DFT results

| Compound | Symmetry | Theory | Lowest optical phonon at the zone centre (negative if imaginary) [cm⁻¹] |
|---|---|---|---|
| hexagonal Sc3Rh2In3 | P-62m | PET-OMAD-S (machine-learned potential) | 100.1 |